Calculated properties

DFT-r2SCAN gives La2YFeRu2Si6 (C2) a mean bond length at the Fe site for 6-fold coordination of 2.321 Å and a mean bond length at the Ru site for 6-fold coordination of 2.445 Å.